DFT results

Compound; Case; Theory; Remark; Defect segregation energy with respect to bulk MoSi2 (negative = bound) [eV]
diffusion of the Si self-interstitial along the coincidence interface of tetragonal MoSi2(110) with Ti(0001); matched at 4:9 surface cells, rotated by 0.1°, Ti strained by 2.8% and 2.5%; r2SCAN; "this method missed its lab check; an idealized interface; metastable, as the host can rebuild around the defect; the defect probably lies lower away from the interface"; -4.40
diffusion of the Si self-interstitial along the coincidence interface of tetragonal MoSi2(110) with TiN(001); 6:12 lattice match, 1.7° rotation, strains of 2.7% and -3.8% in TiN; r2SCAN; "this method missed its lab check; an idealized interface"; -3.69
diffusion of the pair of substitutional As and a vacancy on Si sites along the (103)[010] symmetric tilt grain boundary in C11b MoSi2; -; PBEsol; not checked against measurements; -1.34